{"formula": "bare RuAl(110)", "case": "surface Ru atom (bonded to H, 6 Al and 4 Ru; level with the adsorbate-free surface's top heavy atom; one of 2 alike) beside reacted PH3 (split into HP (on Ru) and 2 × H (on Ru)), coverage 1.00 per nm²", "xc": "RPBE ΔSCF on r2SCAN+rVV10 geometries", "remark": "its lab check passed, but had no case like this; other products may be lower", "core-level Ru 3d5/2 binding-energy shift (relative to the substrate's own line) [eV]": -0.06}